DFT results

Ca1 Zn1 [No. 63] was studied in DFT (r2SCAN), where its D_calc equals 3.35 g/cm^3, its decomposition energy ΔEd (compound minus competing phases) equals -4 meV/atom, its crystal binding energy relative to isolated atoms equals 2.03 eV atom⁻¹ and its N(EF) equals 0.75 per eV per atom. In experiments on it, the density is 3.23 g/cm³ (CrB type, X-ray density, X-ray diffraction).
Ti5Mn4In [P4/mmm] was studied in DFT (r2SCAN), where its D_calc equals 6.48 g/cm^3, its crystal binding energy relative to isolated atoms equals 4.02 eV atom⁻¹ and its N(EF) equals 0.61 per eV per atom.
Within DFT (r2SCAN), As1 Fe1 Mn2 O6 [No. 14] is found to have a D_calc of 5.65 g/cm^3 and a crystal binding energy relative to isolated atoms of 4.76 eV atom⁻¹.
Within DFT (r2SCAN), Al1 O2 Rb1 [No. 227] is found to have a D_calc of 3.71 g/cm^3, a decomposition energy ΔEd (compound minus competing phases) of 22 meV/atom and a crystal binding energy relative to isolated atoms of 5.27 eV atom⁻¹.
Within DFT (r2SCAN), Cu3Nb2O8 [P-1] is found to have a D_calc of 5.59 g/cm^3, a decomposition energy ΔEd (compound minus competing phases) of 28 meV/atom and a crystal binding energy relative to isolated atoms of 5.52 eV atom⁻¹.
Li4 O7 P2 [No. 2] was studied in DFT (r2SCAN), where its D_calc equals 2.37 g/cm^3, its decomposition energy ΔEd (compound minus competing phases) equals -4 meV/atom and its crystal binding energy relative to isolated atoms equals 5.08 eV atom⁻¹.
Within r2SCAN+rVV10, Sb1 Si1 Te3 [No. 148] is found to have a D_calc of 5.46 g/cm^3, a decomposition energy ΔEd (compound minus competing phases) of -25 meV/atom and a crystal binding energy relative to isolated atoms of 3.16 eV atom⁻¹.
Within DFT (r2SCAN), ScTaC2 [I41/amd] is found to have a D_calc of 8.94 g/cm^3, a decomposition energy ΔEd (compound minus competing phases) of 19 meV/atom, a crystal binding energy relative to isolated atoms of 7.61 eV atom⁻¹ and a N(EF) of 0.12 per eV per atom.
Within DFT (r2SCAN), Sr4RhSbO8 [Cmmm] (no spin) is found to have a D_calc of 5.90 g/cm^3 and a crystal binding energy relative to isolated atoms of 5.12 eV atom⁻¹.
Within r2SCAN+rVV10, Ag3 S4 Ta1 [No. 215] is found to have a D_calc of 4.83 g/cm^3, a decomposition energy ΔEd (compound minus competing phases) of 34 meV/atom and a crystal binding energy relative to isolated atoms of 4.28 eV atom⁻¹.
Within DFT (r2SCAN), Ir4 Mg1 Sc3 [No. 166] is found to have a D_calc of 11.98 g/cm^3, a decomposition energy ΔEd (compound minus competing phases) of -1 meV/atom, a crystal binding energy relative to isolated atoms of 6.23 eV atom⁻¹ and a N(EF) of 0.36 per eV per atom.
Mg1 O5 Zr2 [No. 63] was studied in DFT (r2SCAN), where its D_calc equals 4.42 g/cm^3, its decomposition energy ΔEd (compound minus competing phases) equals 54 meV/atom and its crystal binding energy relative to isolated atoms equals 6.91 eV atom⁻¹.